First-principles data

When the reaction O-H* + (O)2ZrCl2* → (O)3ZrCl* + HCl (later ligand exchange; following O-H* + ZrCl4 → O-ZrCl3* + HCl and then O-H* + O-ZrCl3* → (O)2ZrCl2* + HCl; the grafted Zr is bonded to two O and one OH of the surface) on amorphous SiO2 with 4.1 OH per nm² (1.45 nm² cell) is calculated with r2SCAN+rVV10 (remark: this method missed its lab check on barriers; one patch of a glass that a learned potential made), the Ea is 0.97 eV, the reverse activation energy from the adsorbed products is 0.28 eV and the energetic span of the reaction path, desorption included (largest rise from any state to a later one) is 1.32 eV. When the reaction SiH3CH3(g) → SiH2CH3* + H* (dissociative adsorption) at two neighbouring rebonded atoms at a step's foot (bare Si and bare Si) on bare Si(001)-(2×1) surface with rebonded SB steps (4.73 nm² cell) is calculated with HSE06-D3(BJ)//r2SCAN+rVV10 (remark: r2SCAN+rVV10 missed its lab check on barriers; other bonds change too; the steps were kept buckled, though a level form with spins is lower in some methods), the energy barrier measured from the adsorbed state is 0.36 eV.